Computed values

- wurtzite ZnO in P63mc, Mg on Zn's site next to a vacancy of Zn, charge -1, spin 1/2, about Cs symmetry: PBEsol on HSE06 geometries net spin on all the Mg atoms 0.00 electrons, net spin on all the O atoms 0.87 electrons, net spin on all the Zn atoms 0.13 electrons
- magnesium monoxide (MgO) in Fm3̄m, Mg vacancy paired with substitutional N on the O site, q = -2, S = 1/2, near-C4v symmetry: PBEsol on HSE06 geometries net spin on all the Mg atoms 0.05 electrons, net spin on all the N atoms 0.79 electrons, net spin on all the O atoms 0.16 electrons
- beta-trisilicon tetranitride, N vacancy paired with substitutional Mg on the Si site, q = -2, S = 1/2, 3-fold coordinated N site with a mean Si–N distance of 1.73 Å, approximate Cs symmetry: DD-PBE0 on HSE06 geometries net spin on all the Mg atoms 0.08 electrons, net spin on all the N atoms 0.28 electrons, net spin on all the Si atoms 0.64 electrons
- α-quartz silicon(IV) oxide in P3₂21, substitutional N on the O site paired with substitutional Mg on the Si site, q = -1, S = 1, approximate C1 symmetry: DFT-HSE06 net spin on all the Mg atoms 0.00 electrons, net spin on all the N atoms 1.82 electrons, net spin on all the O atoms 0.16 electrons, net spin on all the Si atoms 0.03 electrons